| crystal | space group | system | functional | remark | E_f [eV] |
|---|---|---|---|---|---|
| In4N3P | P3m1 | neutral In monovacancy (site 2 of 4), relative to the pure elements, supercell of 32 atoms | HSE06 | doubtful: it includes the strain energy of another functional's geometry | 5.86 |